Simulation summary

1. Sr$_{3}$Cu$_{2}$Sc$_{2}$O$_{5}$Se$_{2}$ in I4/mmm: r²SCAN ΔE(VB1–VB2) 0.00 eV
2. BaAu$_{2}$GeSe$_{2}$S$_{2}$ in C2: r2SCAN+rVV10 ΔE(VB1–VB2) 1.13 eV
3. C$_{14}$H$_{14}$N$_{2}$O in P$\bar{1}$: r2SCAN+rVV10 ΔE(VB1–VB2) 0.51 eV
4. CsRb$_{3}$K$_{2}$Bi$_{2}$ in P3m1: r2SCAN+rVV10 ΔE(VB1–VB2) 0.00 eV
5. Rb$_{2}$NdTbS$_{4}$ in P2/m: r2SCAN+rVV10 ΔE(VB1–VB2) 0.00 eV
6. Ba4Ti3O10 in Fmm2: r²SCAN ΔE(VB1–VB2) 0.00 eV
7. LiAgP$_{2}$ in Cc: r²SCAN ΔE(VB1–VB2) 0.63 eV
8. paraelectric lithium metatantalate: r²SCAN ΔE(VB1–VB2) 0.00 eV
9. CaBeAsH in R$\bar{3}$m: r²SCAN ΔE(VB1–VB2) 0.00 eV
10. ThAs$_{8}$O$_{18}$ in C2/c: r²SCAN ΔE(VB1–VB2) 0.00 eV
11. LaYO$_{3}$ (lanthanum yttriate) in P2$_{1}$/m: r²SCAN ΔE(VB1–VB2) 0.01 eV
12. KTlB$_{2}$Cl$_{8}$ in R$\bar{3}$: r2SCAN+rVV10 ΔE(VB1–VB2) 0.00 eV
13. Y2Ag2TeSe3 in Cm: r2SCAN+rVV10 ΔE(VB1–VB2) 0.46 eV
14. C$_{10}$H$_{14}$Cl$_{2}$N$_{2}$O$_{2}$Pd in P$\bar{1}$: r2SCAN+rVV10 ΔE(VB1–VB2) 0.08 eV
15. calcium-ferrite-type CaGa$_{2}$O$_{4}$: r²SCAN ΔE(VB1–VB2) 0.00 eV
16. NaTl(SeO$_{4}$)$_{2}$ in C2/m: r²SCAN ΔE(VB1–VB2) 0.17 eV
17. MgBeS2 in P-4m2: r²SCAN ΔE(VB1–VB2) 0.00 eV
18. PrZn$_{3}$P$_{3}$ in P6$_{3}$/mmc: r²SCAN ΔE(VB1–VB2) 0.00 eV
19. Ac$_{2}$PbAt$_{2}$ in R$\bar{3}$m: r2SCAN+rVV10 ΔE(VB1–VB2) 0.00 eV
20. delafossite copper scandium oxide in R$\bar{3}$m: r²SCAN ΔE(VB1–VB2) 0.55 eV
21. Rb$_{2}$IrAgH$_{6}$ in P$\bar{3}$m1: r²SCAN ΔE(VB1–VB2) 0.00 eV
22. Y$_{3}$O$_{4}$Cl in Cmcm: r²SCAN ΔE(VB1–VB2) 0.00 eV
23. scheelite-type yttrium vanadate: r²SCAN ΔE(VB1–VB2) 0.00 eV
24. RbPbCl$_{3}$ (rubidium lead trichloride) in R$\bar{3}$: r2SCAN+rVV10 ΔE(VB1–VB2) 0.21 eV